| Crystal | Case | Theory | Remark | Result |
|---|---|---|---|---|
| chlorine interstitial in an amorphous HfO2 capacitor stack with Ru(0001) electrodes | 1.8 Å from the electrode's outer plane at interface 1, 10.5×10¹³ per cm² | DFT (PBEsol) | one site in one model; not checked against measurements | formation energy at the electrode's Fermi level (against Cl2 molecules) -1.83 eV |
| interstitial H in a stack of monoclinic HfO2(001) between TiN(111) electrodes | 2.8 Å inside the electrode from interface 1, 6.3×10¹³ per cm² | LAK | one site in one model; not checked against measurements | formation energy at the electrode's Fermi level (against H2 molecules) 2.35 eV |